Computed values

monoclinic Ca2MnTaO6 (P21/m, #11) / r2SCAN+U / volume: 11.8 Å³/atom
monoclinic In2GaF8 (C2/m, #12) / r²SCAN / volume: 12.5 Å³/atom
CaZrV2O8 (I-4m2) / r²SCAN / volume: 12.6 Å³/atom
orthorhombic Ba4RhSbO8 (Cmmm, #65) / r²SCAN / volume: 15.8 Å³/atom